- Ca4LaYN4 [P2/m]: DFT (r2SCAN) mean atomic volume 21.2 Å^3/atom
- tetragonal HfTiCu [P4/nmm, tetragonal]: HISS+SOC mean atomic volume 17.0 Å^3/atom